a collision-limit estimate on ωB97M(2)//PBE0-D3(BJ) gives the gas-phase reaction Al(allyl)3 → Al(allyl)2 + allyl (remark: not checked against measurements) an upper limit of log10 k∞ (k∞ in s⁻¹) at 200 °C of -10.9, an upper limit of log10 k∞ (k∞ in s⁻¹) at 300 °C of -5.6 and an upper limit of log10 k∞ (k∞ in s⁻¹) at 400 °C of -1.9. a collision-limit estimate on ωB97M-V//PBE0-D3(BJ) gives the gas-phase reaction Os(PF3)4 → Os(PF3)3 + PF3 (remark: not checked against measurements; a ground state's spin is unsure) an upper limit of log10 k∞ (k∞ in s⁻¹) at 200 °C of -4.4, an upper limit of log10 k∞ (k∞ in s⁻¹) at 300 °C of -0.2 and an upper limit of log10 k∞ (k∞ in s⁻¹) at 400 °C of 2.8. a collision-limit estimate on CCSD(T)//PBE0-D3(BJ) predicts that the gas-phase reaction [Li(NMe2)]2 → 2 Li(NMe2) (remark: not checked against measurements) has an upper limit of log10 k∞ (k∞ in s⁻¹) at 200 °C of -7.1, an upper limit of log10 k∞ (k∞ in s⁻¹) at 300 °C of -2.6 and an upper limit of log10 k∞ (k∞ in s⁻¹) at 400 °C of 0.5. a collision-limit estimate on PBE0-D3(BJ) predicts that the gas-phase reaction SiCl3(OCH2CF3) → SiCl3 + OCH2CF3 (remark: not checked against measurements) has an upper limit of log10 k∞ (k∞ in s⁻¹) at 200 °C of -30.4, an upper limit of log10 k∞ (k∞ in s⁻¹) at 300 °C of -21.6 and an upper limit of log10 k∞ (k∞ in s⁻¹) at 400 °C of -15.4. a collision-limit estimate on CCSD(T)//PBE0-D3(BJ) predicts that the gas-phase reaction Ru(CO)4(NH3) → Ru(CO)4 + NH3 (remark: not checked against measurements) has an upper limit of log10 k∞ (k∞ in s⁻¹) at 200 °C of 8.3, an upper limit of log10 k∞ (k∞ in s⁻¹) at 300 °C of 10.0 and an upper limit of log10 k∞ (k∞ in s⁻¹) at 400 °C of 11.1. a collision-limit estimate on CCSD(T)//PBE0-D3(BJ) gives the gas-phase reaction IrCp(CO)(OH2) → IrCp(CO) + H2O (remark: not checked against measurements; a ground state's spin is unsure) an upper limit of log10 k∞ (k∞ in s⁻¹) at 200 °C of 8.5, an upper limit of log10 k∞ (k∞ in s⁻¹) at 300 °C of 10.1 and an upper limit of log10 k∞ (k∞ in s⁻¹) at 400 °C of 11.2. a collision-limit estimate on ωB97M-V//PBE0-D3(BJ) predicts that the gas-phase reaction AlMe2(OH) → AlMe2 + OH (remark: not checked against measurements) has an upper limit of log10 k∞ (k∞ in s⁻¹) at 200 °C of -43.4, an upper limit of log10 k∞ (k∞ in s⁻¹) at 300 °C of -32.8 and an upper limit of log10 k∞ (k∞ in s⁻¹) at 400 °C of -25.4. a collision-limit estimate on PBE0-D3(BJ) gives the gas-phase reaction Si(allyl)Cl3 → SiCl3 + allyl (remark: not checked against measurements) an upper limit of log10 k∞ (k∞ in s⁻¹) at 200 °C of -14.7, an upper limit of log10 k∞ (k∞ in s⁻¹) at 300 °C of -8.8 and an upper limit of log10 k∞ (k∞ in s⁻¹) at 400 °C of -4.7. a collision-limit estimate on ωB97M(2)//PBE0-D3(BJ) gives the gas-phase reaction AlMe2(NEtMe) → AlMe(NEtMe) + Me (remark: not checked against measurements) an upper limit of log10 k∞ (k∞ in s⁻¹) at 200 °C of -21.0, an upper limit of log10 k∞ (k∞ in s⁻¹) at 300 °C of -14.2 and an upper limit of log10 k∞ (k∞ in s⁻¹) at 400 °C of -9.4. a collision-limit estimate on PBE0-D3(BJ) gives the gas-phase reaction SeHMe → SeMe + H (remark: not checked against measurements) an upper limit of log10 k∞ (k∞ in s⁻¹) at 200 °C of -17.8, an upper limit of log10 k∞ (k∞ in s⁻¹) at 300 °C of -11.9 and an upper limit of log10 k∞ (k∞ in s⁻¹) at 400 °C of -7.8. a collision-limit estimate on CCSD(T)//PBE0-D3(BJ) gives the gas-phase reaction Ga(nBu)Cl2 → GaCl2 + nBu (remark: not checked against measurements) an upper limit of log10 k∞ (k∞ in s⁻¹) at 200 °C of -14.2, an upper limit of log10 k∞ (k∞ in s⁻¹) at 300 °C of -8.2 and an upper limit of log10 k∞ (k∞ in s⁻¹) at 400 °C of -4.0. a collision-limit estimate on ωB97M-V//PBE0-D3(BJ) gives the gas-phase reaction AlH2(CF3) → AlH(CF3) + H (remark: not checked against measurements) an upper limit of log10 k∞ (k∞ in s⁻¹) at 200 °C of -23.1, an upper limit of log10 k∞ (k∞ in s⁻¹) at 300 °C of -16.2 and an upper limit of log10 k∞ (k∞ in s⁻¹) at 400 °C of -11.4. a collision-limit estimate on ωB97M-V//PBE0-D3(BJ) gives the gas-phase reaction SiCl3(NH2) → SiCl2(NH2) + Cl (remark: not checked against measurements) an upper limit of log10 k∞ (k∞ in s⁻¹) at 200 °C of -34.8, an upper limit of log10 k∞ (k∞ in s⁻¹) at 300 °C of -25.7 and an upper limit of log10 k∞ (k∞ in s⁻¹) at 400 °C of -19.4. a collision-limit estimate on ωB97M-V//PBE0-D3(BJ) gives the gas-phase reaction GaEt → Ga + Et (remark: not checked against measurements) an upper limit of log10 k∞ (k∞ in s⁻¹) at 200 °C of -9.3, an upper limit of log10 k∞ (k∞ in s⁻¹) at 300 °C of -4.8 and an upper limit of log10 k∞ (k∞ in s⁻¹) at 400 °C of -1.6. a collision-limit estimate on PBE0-D3(BJ) gives the gas-phase reaction Ti(NHtBu)(NMe2)3 → Ti(NMe2)3 + NHtBu (remark: not checked against measurements) an upper limit of log10 k∞ (k∞ in s⁻¹) at 200 °C of -17.8, an upper limit of log10 k∞ (k∞ in s⁻¹) at 300 °C of -11.1 and an upper limit of log10 k∞ (k∞ in s⁻¹) at 400 °C of -6.5. a collision-limit estimate on ωB97M-V//PBE0-D3(BJ) predicts that the gas-phase reaction ReCp(CO)2(NMe3) → ReCp(CO)2 + NMe3 (remark: not checked against measurements) has an upper limit of log10 k∞ (k∞ in s⁻¹) at 200 °C of 0.1, an upper limit of log10 k∞ (k∞ in s⁻¹) at 300 °C of 3.5 and an upper limit of log10 k∞ (k∞ in s⁻¹) at 400 °C of 5.8.